Crystal & Space group & System & Functional & Result \\
\hline
cubic Ni2Sn & Fd-3m & - & optB88-vdW & V/N 14.4 Å^3/atom \\
orthorhombic Ti3TaNb2W3Al3 & Imm2 & -1% equibiaxial strain in (001) & hybrid DFT (HSE06) & V/N 16.2 Å^3/atom \\
AgAuIn4 & P4/mmm & - & PET-OMAD-S (machine-learned potential) & enthalpy of mixing ΔH_mix from the Fm-3m end members AuIn2 and AgIn2 1.943 meV/atom \\
rhombohedral CdZn3Ge2O8 & R-3m & - & DFT-PBEsol & average electron effective mass 0.21 m0 \\